Computed values

| crystal | space group | case | theory | remark | result |
|---|---|---|---|---|---|
| MnFe | P-3m1 | (10-10) surface, 4.2 Å film | GGA-PBEsol | doubtful | electronic density of states near the Fermi level (within about 0.2 eV) 1.248 states/eV per atom; spin polarization near the Fermi level -9.37 %; largest on-site spin moment 2.015 μB |
| Ag4Pd5Pt(110) slab | P4/mmm | slab thickness = 7.9 Å | r²SCAN | - | electronic density of states near the Fermi level (within about 0.2 eV) 0.718 states/eV per atom |
| Se5Y6Zn(010) slab | C2/m | slab thickness = 12.1 Å | GGA-PBEsol | - | electronic density of states near the Fermi level (within about 0.2 eV) 0.490 states/eV per atom |
| C2CuNZr4(11-20) slab | R-3m | slab thickness = 6.6 Å | r²SCAN | - | electronic density of states near the Fermi level (within about 0.2 eV) 0.501 states/eV per atom |
| Ba8CuGa2(001) slab | C2/m | slab thickness = 15.0 Å | r²SCAN | - | electronic density of states near the Fermi level (within about 0.2 eV) 1.049 states/eV per atom |
| Ti5NbRu6 | Immm | (001) surface, 13.0 Å film | GGA-PBEsol | - | electronic density of states near the Fermi level (within about 0.2 eV) 0.648 states/eV per atom |
| Br4Cs2I2Tc(100) slab | I4/mmm | slab thickness = 7.8 Å | HSE | - | electronic density of states near the Fermi level (within about 0.2 eV) 0.544 states/eV per atom |
| HfTi3C2N2 | P4mm | (110) surface, 10.9 Å film | r²SCAN | - | electronic density of states near the Fermi level (within about 0.2 eV) 0.267 states/eV per atom |
| eta-AuSn4 | Ccce | - | optB88-vdW | - | electronic density of states near the Fermi level (within about 0.2 eV) 0.440 states/eV per atom |
| Mn3TaTi2(110) slab | P4/mmm | slab thickness = 8.4 Å | GGA-PBEsol | doubtful | electronic density of states near the Fermi level (within about 0.2 eV) 1.328 states/eV per atom |
| Al8CuRh2(010) slab | C2/m | slab thickness = 13.6 Å | OFR2 | - | electronic density of states near the Fermi level (within about 0.2 eV) 0.282 states/eV per atom |
| L21 AlHfNi2(110) slab | - | slab thickness = 10.6 Å | vdW-DF-cx | - | electronic density of states near the Fermi level (within about 0.2 eV) 0.616 states/eV per atom |